Computed values

With DFT-HSE06, we obtain for the (100) facet of InN4Sc2Y [I-4m2] (t_film = 11.6 Å) a calculated smallest direct gap of 1.966 eV.
Calculations on a neutral V_Mo center in MoN3W2 [P-6m2] (referenced to the elemental phases, 24 atoms per supercell, biaxial ε_∥ = +2% in (0001)) with DFT-PBE (remark: doubtful: it includes the strain energy of another functional's geometry) yield a defect formation energy of -1.48 eV.
With PBE+D3, we obtain for the (11-20) surface of InAlN2 [P3m1] (8.3 Å film) an ionization potential of 5.27 eV.
With DFT-PBE, we obtain for a (0001) film of Fe3Ni2 (about 8 Å thick ({111} on the underlying cubic axes)) a density of states within about 0.2 eV of the Fermi level of 1.358 states/eV per atom, a spin polarisation near the Fermi level of -68.89 % and a largest spin moment on one atom of 3.058 μB.
With DFT-PBE, we obtain for Al substituting for Si in Ge3Si [P3m1] (1 in 9) a substitution energy of 0.10 eV.
Calculations on the (11-20) facet of AgCuI2 [P3m1] (t_film = 4.3 Å) with DFT-PBEsol yield an ionization potential of 5.06 eV.
With HSE06@PBE, we obtain for an atomically thin sheet of ordered In0.5Ga0.5Se [R3m] (layer count 2) a calculated band gap of 1.65 eV.
With DFT-PBEsol, we obtain for the (010) facet of BiSbTe4 [C2/m] (t_film = 6.9 Å) a work function of 4.68 eV.
With DFT (LDA), we obtain for the (010) facet of O4SnTi [Cmmm] (t_film = 6.7 Å) an ionization potential of 7.82 eV.
With revPBE, we obtain for the (10-10) facet of palladosilicide (Pd2Si) (t_film = 5.6 Å) a work function of 4.45 eV. Experimentally, Pd2Si (P-62m) has a work function of 5.1 eV.
Calculations on an atomically thin sheet of gamma-GaSe [R3m] (layer count 3) with HSE06+D4 yield an electron affinity of 3.72 eV. Experiment gives GaSe (phase not stated) an electron affinity of 3.35 eV.
With PET-OMat-S (machine-learned potential), we obtain for ordered Sn0.5Si0.25Ge0.25S2 [C2] a shear modulus (Hill average) of 13.07 GPa, a Young's modulus (Hill average) of 30.38 GPa, a highest zone-centre vibration of the computed cell of 539.6 cm⁻¹, an energy of mixing from SiGe3S8 and Sn3SiS8 in the C2 structure of -6.788 meV/atom, a Poisson's ratio (Hill average) of 0.162 and a longitudinal speed of sound in a polycrystal of 3.261 km/s.
With DFT-PBE, we obtain for a Pb_In center in ordered InGa0.5Al0.5O3 [P-6m2] (substituted fraction x = 1/6) (remark: doubtful: the moment doesn't fit the electron count, so bands are partly filled on this k-mesh) a net spin moment of the cell of 0.694 μB and a largest spin moment on one atom of 0.113 μB.
Calculations on the (10-10) facet of Cd2MgO3 [P-3m1] (t_film = 11.2 Å) with DFT (LDA) yield a work function of 5.49 eV.
With HSE06@PBE, we obtain for the (001) surface of monoclinic HfO2 [P21/c] (7.9 Å film) an electron affinity of 2.36 eV. As measured, HfO2 (phase not stated) has an electron affinity of 2.7 eV.
With DFT-PBE, we obtain for the (100) facet of GePbSSe [Pmn21] (t_film = 8.0 Å) an electron affinity of 3.69 eV.